First-principles data

We ran r²SCAN+rVV10 on KHf2As3 (space group P-3m1) and found that its formation energy is -1.02 eV/atom.
We ran r²SCAN on Rh5Ge3 (space group No. 164) and found that its formation energy is -0.43 eV/atom.
We ran r²SCAN+D3 on Hf4Te5 (space group P63/mmc) and found that its formation energy is -0.81 eV/atom.
When CaScAl (space group No. 139) is calculated with r²SCAN, the formation energy is -0.16 eV/atom.
When alpha-W2C (space group No. 164) is calculated with r²SCAN, the formation energy is 0.07 eV/atom. Experiment gives it a formation enthalpy of -26.4 kJ/mol (298 K).
When Ba2NiRhP2 (space group Cmc21) is calculated with r²SCAN, the formation energy is -1.06 eV/atom.
We ran r²SCAN on FeNi15Zn4 (space group No. 2) and found that its formation energy is -0.04 eV/atom.
We ran r²SCAN on Tm6Ta5C11 (space group No. 10) and found that its formation energy is -0.71 eV/atom.
When Y3NiSb3 (space group No. 129) is calculated with r²SCAN, the formation energy is -1.18 eV/atom.
We ran GGA-PBEsol on Y2BiTaO7 (space group No. 20) and found that its formation energy is -2.95 eV/atom.
We ran r²SCAN+rVV10 on Be7P3ON9 (space group No. 26) and found that its formation energy is -1.40 eV/atom.
We ran r²SCAN+U on ZnFe7Si4O16 (space group No. 8) and found that its formation energy is -2.21 eV/atom.